| compound | case | method | minimum Hf–C bond length [Å] | longest Hf–C bond length [Å] | Δz above the uppermost heavy atom of the adsorbate-free surface [Å] |
|---|---|---|---|---|---|
| α-cristobalite SiO2(101) with 4.9 single silanols per nm² | Hf atom (in a molecule with no bond to the surface; bonded to 12 C) of intact adsorbed HfCp2Me2, coverage 0.61 per nm² | r2SCAN+rVV10 | 2.24 | 2.55 | 3.0 |